Computed values

C₈H₁₂BrN₃O₃S (P2₁) by r2SCAN+rVV10 -> NN H–O separation 0.98 Å, NN H–N separation 1.02 Å, NN C–H separation 1.08 Å, NN C–O separation 1.23 Å, NN C–N separation 1.31 Å, NN C–S separation 1.80 Å
Zn₃Rh₂Ca (P6/mmm) by r2SCAN -> bandwidth of hyperbolic dispersion 0.00 eV, average interband dielectric loss factor ε″ over the 800–2500 nm band 37